Simulation summary

| Compound | Symmetry | Case | Theory | Result |
|---|---|---|---|---|
| MgPSSe2 (001) surface | C2/m | terminated by 2 Se over S, from the bulk band edges | HSE | ionization potential 6.66 eV |
| V5SiC2 | I4/mcm | - | r²SCAN | nearest neighbours (V–C) 2.11 Å; nearest neighbours (V–Si) 2.47 Å |
| bismuthyl nitrate (BiO(NO3)) | Pcca | - | r2SCAN+rVV10 | layer electron affinity 5.48 eV; layer thickness between outermost nuclei 9.21 Å; layer strain when freed -1.0 %; layer spacing in the crystal 9.22 Å; shortest contact between layers 2.82 Å |
| YScSe3 | C2/m | Co on Sc's site, site 2a at 0 0 0, in the growth that favours it most | r2SCAN+rVV10 with HSE06 band edges | formation energy with Fermi level at valence band top (charge +2) 1.88 eV; formation energy with Fermi level at valence band top (charge +1) 1.38 eV; formation energy with Fermi level at valence band top (charge 0) 1.21 eV; formation energy with Fermi level at valence band top (charge -1) 1.77 eV; formation energy with Fermi level at valence band top (charge -2) 3.18 eV |
| CdO2Zn | Pna2_1 | N_O, site 4a: 0.1 0.14 0.41 | r2SCAN with HSE06 band edges | transition level above valence band (0/-1) 1.40 eV; transition level below conduction band (0/-1) 0.20 eV |
| rock-salt titanium mononitride | Fm-3m | V_Ti-mediated Pd_Ti diffusion | r²SCAN | migration barrier (in all three dimensions) 2.92 eV; top of the highest hop in which the guest moves 0.43 eV |
| monoclinic Cr3S4 (20-1) surface | - | terminated by S over Cr | r²SCAN | work function 4.73 eV |
| S5Sc4Se | C2/m | Zr_Sc, Wyckoff 4i, at 0.18 0 0.12 in direct coordinates | HSE | transition level above valence band (+1/0) 0.97 eV; transition level below conduction band (+1/0) 0.02 eV |